Computed values

## a-InGaO (In:Ga = 1:1), O atom (bonded to 1 In and 2 Ga; 3.20 Å from the defect) at an O vacancy holding two H (charge 0; as two H on metals; the missing O was bonded to 1 In and 2 Ga; nearest metals Ga at 1.9 Å, Ga at 2.0 Å, In at 2.2 Å, In at 3.5 Å and Ga at 3.7 Å)
LAK on r2SCAN geometries results
remark: such values missed their lab check; a learned potential made the glass
nuclear quadrupole coupling constant C_Q of ¹⁷O: 4.59 MHz

## non-crystalline InGaZnO$_4$ formed by cooling at 3 kelvin per picosecond, O atom (bonded to 1 In, 2 Ga and 1 Zn; 3.20 Å from the defect) at an O vacancy holding one H (charge +1; as H on metal; the missing O was bonded to 3 In; nearest metals In at 2.1 Å, In at 2.1 Å, In at 2.2 Å, Zn at 2.9 Å and Ga at 3.4 Å)
LAK on r2SCAN geometries results
remark: such values missed their lab check; a learned potential made the glass; the sign means little, as η is near 1
nuclear quadrupole coupling constant C_Q of ¹⁷O: 1.47 MHz

## amorphous-phase Ga$_2$O$_3$, O atom (bonded to 3 Ga; 2.61 Å from the defect) at an O vacancy (charge 0; the missing O was bonded to 3 Ga; nearest metals Ga at 1.6 Å, Ga at 1.6 Å, Ga at 1.9 Å, Ga at 3.4 Å and Ga at 3.5 Å)
HSE06 on r2SCAN geometries results
remark: such values missed their lab check; a learned potential made the glass
nuclear quadrupole coupling constant C_Q of ¹⁷O: 4.76 MHz

## In-Ga-Zn oxide (amorphous, 1:3:2 metal atomic ratio), O atom (bonded to 2 Ga; 3.53 Å from the defect) at interstitial H (charge -1; as H on metal; nearest metals Ga at 1.6 Å, Ga at 2.5 Å, Zn at 2.8 Å, Zn at 2.9 Å and Zn at 3.4 Å)
LAK on r2SCAN geometries results
remark: such values missed their lab check; a learned potential made the glass; usually not the lowest form at this charge; includes a lasting rearrangement of the glass; the sign means little, as η is near 1
nuclear quadrupole coupling constant C_Q of ¹⁷O: -4.92 MHz